DFT results

(021)-oriented orthorhombic NiPt3O6 surface (Cmmm) by the study of adsorption in HSE06+D4 (starting from r2SCAN's structures) → adsorption energy E_ads of H2O calculated using HSE06 with the D4 dispersion correction -1.31 eV
CuPtSbS2 (Cmc21), (010) surface, slab: large by the study of adsorption in HSE06+D4 (starting from r2SCAN+rVV10's structures) → adsorption energy E_ads of H2O calculated using HSE06 with the D4 dispersion correction -0.54 eV
(001)-oriented triclinic NaNd(SO4)2 surface (P-1) by the study of adsorption in HSE06+D4 (starting from r2SCAN's structures) → adsorption energy E_ads of H2O calculated using HSE06 with the D4 dispersion correction -0.97 eV, adsorption energy E_ads of NH3 calculated using HSE06 with the D4 dispersion correction -1.19 eV, E_ads(H2O) − E_ads(NH3) (HSE06+D4) 0.23 eV
(102)-oriented stannite CuZn2GaSe4 surface (I-42m), slab: large by the study of adsorption in HSE06+D4 (starting from r2SCAN's structures) → adsorption energy E_ads of H2O calculated using HSE06 with the D4 dispersion correction -0.96 eV
(10-1)-oriented brannerite-type CdV2O6 surface by the study of adsorption in HSE06+D4 (starting from r2SCAN's structures) → adsorption energy E_ads of H2O calculated using HSE06 with the D4 dispersion correction -0.68 eV, adsorption energy E_ads of NH3 calculated using HSE06 with the D4 dispersion correction -0.95 eV, E_ads(H2O) − E_ads(NH3) (HSE06+D4) 0.27 eV
(010)-oriented monoclinic Ca2Nb2O7 surface (P2_1/c) by the study of adsorption in HSE06+D4 (starting from r2SCAN's structures) → adsorption energy E_ads of H2O calculated using HSE06 with the D4 dispersion correction -1.09 eV
(100)-oriented tetragonal double perovskite Sr2GaSbO6 surface by the study of adsorption in HSE06+D4 (starting from r2SCAN's structures) → adsorption energy E_ads of H2O calculated using HSE06 with the D4 dispersion correction -1.02 eV